ordered Zr0.5Ti0.5Te2 (P2/m, no. 10), ε_biax = -1.2% in the (100) plane; DFT-LDA (remark: doubtful); DOS near EF (about ±0.2 eV): 0.350 states/eV per atom
HfSn2PtS8 (C2/m); r2SCAN meta-GGA; formation energy: -0.79 eV/atom
YZnNiSn2 (I-4m2), on the lattice of YZnNiGe2; HSE06 hybrid DFT; DOS near EF (about ±0.2 eV): 0.158 states/eV per atom
YPdZn4 intermetallic (R3m, no. 160); r2SCAN meta-GGA; D_calc: 7.629 g/cc; average nearest-neighbor distance ⟨dNN⟩: 2.721 angstrom; length of lattice vector a: 5.157 angstrom; unit-cell edge length c: 12.96 angstrom; average distance from the Zn site to the atoms in its nearest-neighbour shell: 2.823 angstrom
TiNb2Ru3 intermetallic (P4/mmm, no. 123); HSE06 hybrid DFT; formation energy: -0.55 eV/atom
potassium yttrium iodide (K3YI6) (R-3, no. 148); HSE06 hybrid DFT; highest Γ-point phonon frequency of the simulation cell: 156.7 1/cm
Ag2 As1 K2 P1 Rb2 (Pm, no. 6); DFT (PBEsol); Hill shear modulus: 10.92 GPa; Young's modulus E in the Hill approximation: 28.19 GPa; highest Γ-point phonon frequency of the simulation cell: 293.8 1/cm; mixing enthalpy with respect to P21/m RbKAgP and P21/m RbKAgAs: 0.640 meV per atom; Poisson's ratio (Voigt–Reuss–Hill average): 0.291; longitudinal sound velocity vl (polycrystalline): 3.041 km/s
barium strontium calcium telluride (Ba2SrCaTe4) (I4/mmm, no. 139); DFT-LDA; harmonic average of the effective mass of holes over crystal directions: 0.343 m_e; Hill shear modulus: 21.77 GPa; Young's modulus E in the Hill approximation: 55.05 GPa; highest Γ-point phonon frequency of the simulation cell: 140.7 1/cm; mixing enthalpy with respect to P4/mmm BaSrTe2 and P4/mmm BaCaTe2: -0.682 meV per atom; Poisson's ratio (Voigt–Reuss–Hill average): 0.264
MgRh2Ga intermetallic (Fm-3m, no. 225); r2SCAN meta-GGA; EPC constant λ: 0.108; electron MFP at 300 K: 34.15 nm
rubidium yttrium tin bromide (RbYSnBr6) (P312, no. 149); DFT-LDA (remark: doubtful); electron effective mass m*: 1.46 m_e
Au1 Bi1 O1 Te1 (Cmme, no. 67); MACE-MPA-0 (machine-learned potential); Hill shear modulus: 15.11 GPa; Young's modulus E in the Hill approximation: 42.19 GPa; Poisson's ratio (Voigt–Reuss–Hill average): 0.396; longitudinal sound velocity vl (polycrystalline): 2.923 km/s; S-wave velocity of the polycrystalline material: 1.214 km/s; elastic Debye temperature θD: 145.4 K
H2 Na2 S1 (C2/c, no. 15); B1WC; calculated minimum direct energy gap: 4.849 eV